Task: estimate the r²SCAN+rVV10 result for the band of the antisymmetric deformation of CH3 bonded to C (mixed with the bend of CH bonded to two C and Pt; one mode per cell) at the reacting site after the step Pt(MeCp)Me3 → Pt(MeCp)Me2* + Me* on bare Ir(111) (1.0 nm² cell) (remark: other bonds also changed, which the equation doesn't show; the product may have lower forms).
Answer: share of the assigned vibration in the band 32 %

Task: estimate the rev-vdW-DF2 result for the reaction MoO(OH)Br2* → MoOBr2* + OH* on Mo/Si-terminated tetragonal MoSi2(110) (remark: this method puts whole depositions too far uphill).
Answer: energy change of the surface reaction, each species adsorbed on its own 0.06 eV